DFT results

2H-NbSe2 (space group P63/mmc), O substituting for Se, 1 in 16
functional: r2SCAN+D3(BJ)
remark: doubtful: the cells may differ in a second way, such as a distortion that only some of them made, so their differences needn't come from the stated change
substitution energy: -1.95 eV

trigonal Cu1 F6 Mg1 Na1 (space group P312, no. 149)
functional: GGA-PBEsol
Hill-averaged shear modulus GH: 21.69 GPa
modulus of elasticity (Hill average): 55.45 GPa
second-order elastic constant C11: 101.5 GPa
second-order elastic constant C12: 42.86 GPa
second-order elastic constant C13: 23.38 GPa
second-order elastic constant C33: 40.85 GPa

trigonal F6 Hg1 Na1 Rb1 (space group P312, no. 149)
functional: vdW-DF3-opt1
remark: doubtful: the cells may differ in a second way, such as a distortion that only some of them made, so their differences needn't come from the stated change
calculated band gap: 0.00 eV

trigonal Hg1 Se2 Te2 Zn3 (space group P3m1, no. 156), point defect Bi_Se (next to 4 Zn), 1 of 8 replaced
functional: HSE06
calculated largest energy gap near the Fermi level: 0.722 eV
calculated electronic gap between occupied and empty levels: 0.000 eV

hexagonal tricopper silicide (space group P63/mmc, no. 194), (0001) facet, thickness t = 10.2 Å
functional: r2SCAN+D4
surface energy per unit area: 1.53 J m⁻²

Cu3Au-type MnPt3, (311) facet, thickness t = 5.8 Å
functional: LDA
remark: doubtful: it includes the strain energy of another functional's geometry
surface energy per unit area: 2.84 J m⁻²

SnGe2C4Si (space group I-4)
functional: GGA-PBEsol
calculated band gap: 1.51 eV

monoclinic In2 Ni2 Sr1 (space group C2/m, no. 12), (110) facet, thickness t = 11.4 Å
functional: r²SCAN
electronic DOS in a window of about ±0.2 eV centered on the Fermi energy: 0.679 states/eV per atom

tetragonal Ca2 Mg1 Sr2 (space group I4/mmm, no. 139), (100) facet, thickness t = 8.3 Å
functional: mBEEF
electronic DOS in a window of about ±0.2 eV centered on the Fermi energy: 1.253 states/eV per atom

CaAsSe3 (space group P1), Sr substituting for Ca (next to 7 Se), 25% Sr
functional: HSE06
unit-cell parameter a: 6.130 Å
cell parameter along the b axis: 5.794 Å
length of lattice vector c: 8.325 Å
avg. dopant–NN distance (7 neighbors): 3.198 Å
per-atom volume change ΔV/V0: -0.327 %

monoclinic Au2 Cr1 Pd3 (space group P2/m, no. 10), point defect Co_Pd (next to 6 Au, 2 Cr and 4 Pd), 1 of 12 replaced
functional: r²SCAN
substitution energy: 0.61 eV

rock-salt titanium mononitride (space group Fm-3m, no. 225), point defect Y_Ti, 1 of 16 replaced
functional: r²SCAN
electronic DOS in a window of about ±0.4 eV centered on the Fermi energy: 0.385 states/eV per atom

tetragonal Pd2 V3 (space group I4/mmm, no. 139), point defect W_V (13-fold site), 1 of 15 replaced
functional: HSE06
electronic DOS in a window of about ±0.4 eV centered on the Fermi energy: 0.584 states/eV per atom

Ca2Rh3Zn (space group R-3m), neutral Zn-on-Rh antisite, 24-atom cell
functional: GGA-PBEsol
electronic DOS in a window of about ±0.4 eV centered on the Fermi energy: 0.742 states/eV per atom

orthorhombic As1 Na4 P1 Rb2 (space group Pmm2, no. 25)
functional: r²SCAN
electron effective mass m*: 0.13 m0

trigonal Co2 Y3 (space group P-3m1, no. 164)
functional: PBEsol+DMFT
maximum long-time d-shell magnetic moment in the paramagnetic phase: 0.096 μ_B
largest instantaneous d-shell moment m_inst: 1.411 μ_B
quasiparticle mass enhancement factor m*/mb: 1.136

rhombohedral Al1 Cr1 F6 (space group R-3, no. 148), (11-20) facet, thickness t = 7.4 Å
functional: r²SCAN
calculated band gap: 2.22 eV

orthorhombic barium metasilicate, (001) facet, thickness t = 18.7 Å
functional: HSE06
surface energy per unit area: 0.43 J m⁻²

tetragonal Mo1 Nb4 (space group I4/m, no. 87), (110) facet, thickness t = 10.3 Å
functional: HSE12
calculated band gap: 0.00 eV

rhombohedral Au1 Ba2 I1 O2 (space group R-3m, no. 166), (11-20) facet, thickness t = 4.3 Å
functional: GGA-PBEsol
surface energy per unit area: 0.40 J m⁻²

trigonal ordered SnS1.6Se0.4 (space group P-3m1, no. 164), point defect Cl_S (site 3 of 4), 1 of 24 replaced
functional: r2SCAN+D3(BJ)
unit-cell parameter a: 3.702 Å
length of lattice vector c: 30.10 Å
avg. dopant–NN distance (3 neighbors): 2.762 Å
per-atom volume change ΔV/V0: 0.751 %

tetragonal Ag2 Be1 Se4 Sn1 (space group I-42m, no. 121), point defect B_Be, 1 of 4 replaced
functional: PET-OMAD-S (machine-learned potential)
substitution energy: 1.81 eV

tetragonal Ta1 W3 (space group P4/mmm, no. 123), point defect Zr_Ta, 1 of 8 replaced
functional: HSE06
electronic DOS in a window of about ±0.4 eV centered on the Fermi energy: 0.347 states/eV per atom

PdTeSe (space group P21/m), (010) surface, 11.7 Å film
functional: HLE17
work function Φ: 6.14 eV